Computed values

r²SCAN run on N on O's site in amorphous InGaZnO4 of low density (4.75 g/cm³), at an O site originally bonded to Zn at 2.06 Å, In at 2.07 Å, In at 2.09 Å (remark: a learned potential made the glass; not checked against measurements, and a related check on crystals missed; the RPA puts such levels lower in energy; one site in one model) finished: trap depth E_c − E_t (+1/-1) = 0.71 eV
HISS run on hydrogen interstitial (H_i) in amorphous In-Zn oxide with In:Zn = 1:3, mean across sites (remark: a learned potential made the glass; not checked against measurements; some of its traps are shallow in r2SCAN, and may ionise in a larger cell) finished: trap depth E_c − E_t (+1/-1) = -0.67 eV, trap depth below E_C of the (+1/-1) level, after any downhill migration hop in each charge state = -0.65 eV, level depth E_C − ε(+1/-1) with charge -1 limited to the hydride form = -0.75 eV
dielectric-dependent range-separated hybrid r²SCAN run on substitutional SH on the N site in a freestanding h-BN monolayer (remark: the conduction band edge is a weakly bound state; such values missed their lab check) finished: trap depth E_c − E_t (+1/0) = 6.94 eV, trap depth E_c − E_t (0/-1) = 0.45 eV
r²SCAN run on V_O in amorphous In-Ga-Zn-O (In:Ga:Zn = 3:2:1 at. ratio), 174-atom supercell, sample 5 (remark: a learned potential made the glass; not checked against measurements; the RPA puts such levels lower in energy) finished: E_C − ε(+2/0) with each charge state at its lowest-energy site = -0.29 eV
r²SCAN run on interstitial O2 in amorphous InGaZnO_x (In:Ga:Zn = 1:3:2), site beside a cavity, triplet O2 when q = 0, no metal–O bond at either end (remark: a learned potential made the glass; not checked against measurements, and a related check on crystals missed; one site in one model) finished: trap depth E_c − E_t (0/-2) = 0.62 eV, trap depth E_c − E_t (0/-1) = 0.90 eV, trap depth E_c − E_t (-1/-2) = 0.34 eV
HSE run on substitutional nitrogen impurity (N_O) in an amorphous oxide of In and Zn in the atomic ratio 1:5, 4-fold O site, pre-defect distances 2.00/2.11 Å to Zn and 2.15/2.21 Å to In (remark: a learned potential made the glass; not checked against measurements, and a related check on crystals missed; the RPA puts such levels lower in energy; one site in one model) finished: trap depth E_c − E_t (+1/-1) = 0.37 eV
HSE06 (relaxed in HSE06) run on hydrogen interstitial (H_i) in amorphous In-Zn oxide with In:Zn = 1:2, average of all samples (remark: a learned potential made the glass; not checked against measurements; the RPA puts such levels lower in energy; some of its traps are shallow in r2SCAN, and may ionise in a larger cell) finished: E_C − ε(+1/-1) with each charge state at its lowest-energy site = -0.75 eV
r²SCAN run on O-site N dopant in amorphous InGaZnO (In/Ga/Zn = 1/1/2), at the oxygen site bound to gallium at 1.86 and 1.88 Å and to zinc at 1.99 Å before defect formation (remark: a learned potential made the glass; not checked against measurements, and a related check on crystals missed; the RPA puts such levels lower in energy; one site in one model; includes a lasting rearrangement of the glass) finished: trap depth E_c − E_t (+1/-1) = 1.01 eV